Q: What does DFT (r2SCAN) give for the (010) surface of WMoGe4 (Cmmm) (4.1 Å film)?
A: The vacuum work function is 4.6 eV.

Q: What does DFT (r2SCAN) give for a (100)-oriented PuRu2Si2 surface (I4/mmm) (8.2 Å film)?
A: The vacuum work function is 4.3 eV.

Task: estimate the DFT (PBEsol) result for a (100) film of LaNiCuSi2 (about 8 Å thick (on the ordered crystal's own axes)).
Answer: vacuum work function 3.9 eV

Q: What does DFT (r2SCAN) give for the (110) surface of Ti2MoNi (P4/mmm) (8.7 Å film)?
A: The vacuum work function is 4.3 eV.

Q: What does DFT (r2SCAN) give for a (010)-oriented LaCoC surface (P21/c) (12.5 Å film)?
A: The vacuum work function is 2.5 eV.

Task: estimate the hybrid DFT (HSE06) result for a (001) surface slab of LaPdGe2 (about 9 Å thick, with Y for the outermost La).
Answer: vacuum work function 4.3 eV

Q: What does r2SCAN+SOC give for a (010)-oriented CuTiGe surface (Pnma) (9.5 Å film)?
A: The vacuum work function is 4.4 eV.

Task: estimate the hybrid DFT (HSE06) result for the (101) surface of Sc2Sb (P4/nmm) (3.7 Å film).
Answer: vacuum work function 2.2 eV

Task: estimate the DFT (r2SCAN) result for a (001)-oriented SrPtIn surface (P213) (7.0 Å film).
Answer: vacuum work function 3.7 eV

Q: What does TM give for a (10-10)-oriented Ba2Ag surface (P-3m1) (8.2 Å film)?
A: The vacuum work function is 2.3 eV.

Task: estimate the DFT (r2SCAN) result for a (11-20)-oriented CoPt2Ni3 surface (P3m1) (3.9 Å film).
Answer: vacuum work function 4.7 eV

Task: estimate the hybrid DFT (HSE06) result for a (101)-oriented La4RhPd surface (P4/mcc) (9.5 Å film).
Answer: vacuum work function 2.7 eV

Q: What does DFT-LDA give for a (110)-oriented Ti8C3N2 surface (C2/m) (5.1 Å film)?
A: The vacuum work function is 3.4 eV.

Q: What does optPBE-vdW give for the (101) surface of Y4Sc3 (I4/mmm) (13.6 Å film)?
A: The vacuum work function is 3.3 eV.

Task: estimate the r2SCAN+SOC result for a (10-10)-oriented Au5Ag surface (P-62m) (17.2 Å film).
Answer: vacuum work function 5.0 eV

Q: What does AM05 give for a (110)-oriented Sr3Cu2In4 surface (C2/m) (8.6 Å film) (remark: doubtful: the cells may differ in a second way, such as a distortion that only some of them made, so their differences needn't come from the stated change)?
A: The vacuum work function is 2.5 eV.

Q: What does DFT (PBEsol) give for a (100)-oriented Ca4YSe5 surface (I4/m) (9.2 Å film)?
A: The vacuum work function is 2.5 eV.

Task: estimate the DFT (PBEsol) result for a (110) surface slab of PtAg (about 8 Å thick ({100} on the underlying cubic axes), with Cu for the outermost Ag).
Answer: vacuum work function 5.1 eV

Q: What does r2SCAN+SOC give for the (100) surface of LaPt2B2C (I4/mmm) (7.7 Å film)?
A: The vacuum work function is 4.1 eV.

Q: What does SCAN give for a (100)-oriented OsTe2 surface (Pnnm) (21.1 Å film) (remark: doubtful)?
A: The vacuum work function is 4.6 eV.

Q: What does hybrid DFT (HSE06) give for a (10-10) surface slab of TaPd3 (about 14 Å thick ({10-10} on the underlying hexagonal axes), with Pt for the outermost Pd)?
A: The vacuum work function is 5.1 eV.

Q: What does r2SCAN+D3(BJ) give for a sheet of TiNbSe (P4/nmm) (2 layers)?
A: The vacuum work function is 4.4 eV.

Task: estimate the DFT (r2SCAN) result for the (100) surface of Nb2W2Mo3 (C2/m) (9.9 Å film).
Answer: vacuum work function 3.9 eV

Q: What does DFT (r2SCAN) give for the (001) surface of Sc4CSn2 (I4/mmm) (22.2 Å film)?
A: The vacuum work function is 3.6 eV.

Q: What does rVV10 give for a (100)-oriented BaMg2Ge2 surface (I4/mmm) (9.2 Å film)?
A: The vacuum work function is 3.3 eV.

Q: What does DFT (r2SCAN) give for a (100)-oriented ZrVAg surface (P4/nmm) (10.7 Å film)?
A: The vacuum work function is 3.6 eV.

Q: What does DFT-LDA give for a (100) surface slab of AgAl (about 9 Å thick ({110} on the underlying cubic axes), with Ga for the outermost Al)?
A: The vacuum work function is 4.3 eV.

Q: What does DFT (PBEsol) give for the (100) surface of V5Ru2 (C2/m) (9.3 Å film)?
A: The vacuum work function is 4.0 eV.

Q: What does r2SCAN+SOC give for the (101) surface of Zr3Au2In (P4/mmm) (12.0 Å film)?
A: The vacuum work function is 3.9 eV.

Task: estimate the MS-B86bl result for the (11-20) surface of PdAuIn (R-3m) (4.4 Å film).
Answer: vacuum work function 4.3 eV

Task: estimate the DFT (PBEsol) result for a (001)-oriented HoTiGe surface (P4/nmm) (7.6 Å film).
Answer: vacuum work function 2.8 eV

Task: estimate the WC result for a (10-11)-oriented Rh4Ni surface (R-3m) (9.2 Å film).
Answer: vacuum work function 4.7 eV